DFT (r2SCAN) run on Gd2Hf2O5S2 in No. 139, temp. 600 K finished: cubic forces at classical thermal displacements percent of harmonic = 20, four phonon percent of heat carrying phonons scattering = 11, tunnelling percent of conductivity = 11
DFT (r2SCAN) run on copper scandium sulfide (CuScS2) in No. 156, temp. 600 K finished: cubic forces at classical thermal displacements percent of harmonic = 30, four phonon percent of heat carrying phonons scattering = 20, tunnelling percent of conductivity = 12
DFT (r2SCAN) run on iron aluminum silicide (Fe3Al2Si4) in No. 63, temp. 300 K finished: cubic forces at classical thermal displacements percent of harmonic = 13, four phonon percent of heat carrying phonons scattering = 4, tunnelling percent of conductivity = 5
DFT (r2SCAN) run on BaCaGa4O8 in Imm2, at 300 K finished: cubic forces at classical thermal displacements percent of harmonic = 18, four phonon percent of heat carrying phonons scattering = 12, tunnelling percent of conductivity = 13
DFT (r2SCAN) run on KMoO2(AsO4) in No. 62, temp. 300 K finished: cubic forces at classical thermal displacements percent of harmonic = 15, four phonon percent of heat carrying phonons scattering = 23, tunnelling percent of conductivity = 30
r2SCAN+U run on cobalt pyroborate in No. 2, temp. 600 K finished: cubic forces at classical thermal displacements percent of harmonic = 19, four phonon percent of heat carrying phonons scattering = 17, tunnelling percent of conductivity = 22
DFT (r2SCAN) run on vanadium(III) nitride in No. 109, temp. 300 K finished: cubic forces at classical thermal displacements percent of harmonic = 9, four phonon percent of heat carrying phonons scattering = 1, tunnelling percent of conductivity = 0.00
DFT (r2SCAN) run on silver tin phosphide (Ag4SnP10) in No. 160, temp. 600 K finished: cubic forces at classical thermal displacements percent of harmonic = 24, four phonon percent of heat carrying phonons scattering = 21, tunnelling percent of conductivity = 15
DFT (r2SCAN) run on warwickite-type MgGaO(BO3), temp. 300 K finished: cubic forces at classical thermal displacements percent of harmonic = 13, four phonon percent of heat carrying phonons scattering = 6, tunnelling percent of conductivity = 6
DFT (r2SCAN) run on hafnium dioxide in No. 61, temp. 300 K finished: cubic forces at classical thermal displacements percent of harmonic = 12, four phonon percent of heat carrying phonons scattering = 3, tunnelling percent of conductivity = 5
DFT (r2SCAN) run on CN in No. 58, temp. 600 K finished: cubic forces at classical thermal displacements percent of harmonic = 11, four phonon percent of heat carrying phonons scattering = 3, tunnelling percent of conductivity = 0.00
r2SCAN+rVV10 run on BaUP2S8 in P42/mbc, at 600 K finished: cubic forces at classical thermal displacements percent of harmonic = 24, four phonon percent of heat carrying phonons scattering = 14, tunnelling percent of conductivity = 19